Calculated properties

SnGeSeS, atomically thin sheet by rev-vdW-DF2 => mixing enthalpy ΔH_mix with respect to SnGeSe₂ and SnGeS₂ in the same 2D structure 21.12 meV/atom